Calculated properties

Q: What does PBEsol ΔSCF on r2SCAN+rVV10 geometries give for a C atom (in C2H6AlO; bonded to 3 H and C) of the adsorbed product of the step O-AlEt2* + H2O → O-AlEt(OH)* + C2H6 (earlier: AlEt3 monomer binds at O-H and loses Et as C2H6) on α-cristobalite SiO₂(101) surface with 4.9 single silanol groups per nm² (adsorbate coverage of 0.61 per nm²) (remark: not checked against measurements; the product may have lower forms)?
A: The C 1s core-level shift with respect to C bound to 3 H and one C in gas-phase triethylaluminum is -0.56 eV.